crystal & symmetry & functional & formation energy [eV per atom] \\
\hline
Sn$_2$Ge$_2$Si$_3$C & Pm & r²SCAN & 0.36 \\
Sn$_3$Ga$_2$InAg$_2$ & C222 & PBEsol & 0.05 \\